DFT results

Within LAK ΔSCF on r²SCAN geometries, an In atom (with a share of the trapped electrons; neighbours O at 2.14, 2.21, 2.25, 2.35 and 2.48 Å; nearest metal In at 2.84 Å; 2.5 Å from the defect) at interstitial H (charge -1; as a hydroxyl; nearest metals In at 2.5 Å, In at 2.5 Å, Zn at 2.5 Å, In at 2.6 Å and In at 2.7 Å) in amorphous oxide with a metal composition of In:Ga:Zn = 5:1:3 (remark: not checked against measurements; a learned potential made the glass; it may ionize in a larger cell; metals trap two of the electrons, and in HSE06 such forms are almost never as stable as charge +1; includes a lasting rearrangement of the glass; without the cell's charged background, about 0.2 eV higher per unit of positive charge) is found to have a ΔBE(In 3d) relative to the In mean in the defect-free film of -0.72 eV.
Within LAK ΔSCF on r²SCAN geometries, an In atom (neighbours O at 2.08, 2.10 and 2.11 Å; H at 1.77 and 2.19 Å; nearest metal Ga at 3.19 Å; 1.77 Å from the defect) at an O vacancy holding two H (charge 0; as two H on metals; the missing O was bonded to 1 In and 2 Ga; nearest metals In at 1.9 Å, Ga at 2.0 Å, Ga at 2.5 Å, Ga at 3.2 Å and Ga at 3.6 Å) in amorphous In-Ga-Zn oxide (In:Ga:Zn = 2:3:1) (remark: not checked against measurements; a learned potential made the glass; includes a lasting rearrangement of the glass) is found to have a ΔBE(In 3d) relative to the In mean in the defect-free film of 0.04 eV.
A P-on-In antisite adjacent to Mg replacing In (PIn–MgIn) in cubic indium phosphide in F$\bar{4}$3m (charge +1, atom: In with 4 P at 2.54 to 2.67 Å, 4.1 Å from the defect) was studied in r²SCAN ΔSCF (remark: such values missed their lab check, which had only other elements; one k-point can split like atoms by about 0.3 eV), where its In 3d core-electron binding energy shift (ΔCEBE) relative to the pristine lattice equals 0.40 eV, its initial-state contribution to the In 3d core-level shift relative to the perfect crystal equals 0.41 eV and its final-state relaxation contribution to the In 3d BE shift from the perfect-lattice value equals -0.01 eV.
A random atom in amorphous In-Ga-Zn oxide (In:Ga:Zn = 4:1:1) (defect-free) was studied in HSE06 ΔSCF on r²SCAN geometries (remark: not checked against measurements; a learned potential made the glass), where its In 3d XPS binding-energy shift from the element's mean in the defect-free film (14-site average) equals 0.06 eV, its minimum ΔE$_{B}$(In 3d) over 14 sites, referenced to the mean for In in the defect-free film equals -0.50 eV, its In 3d binding energy minus its mean over In atoms in the defect-free film, highest of 14 sites equals 0.64 eV, its 1σ spread of the In 3d core-level binding-energy shift over 14 sites equals 0.27 eV, its In 3d ⟨ΔE$_{b}$⟩ over the 5 sites with bonds to 5 O (zero at the mean In binding energy of the film without defects) equals 0.12 eV and its In 3d ⟨ΔE$_{b}$⟩ over the 7 sites with bonds to 6 O (zero at the mean In binding energy of the film without defects) equals -0.01 eV.